{"formula": "TiAuZn4", "sg": "P6/mmm, hexagonal", "xc": "r2SCAN meta-GGA", "density of states within about 0.2 eV of the Fermi energy [states/eV per atom]": 0.484, "ħω_p (directional average) [eV]": 4.941, "intraband plasma frequency ωp (E ∥ ab) [eV]": 4.357, "Drude ħω_p (c-axis component) [eV]": 5.941, "mean ρ0 × λ over crystal directions [10⁻¹⁶ Ω m²]": 11.46, "ρλ figure of merit for basal-plane transport [10⁻¹⁶ Ω m²]": 13.76}
{"formula": "TaTi3Si4", "sg": "Pmm2, orthorhombic", "xc": "HSE06 hybrid DFT", "remark": "doubtful: it includes the strain energy of another functional's geometry", "formation energy from the elements [eV per atom]": -0.48}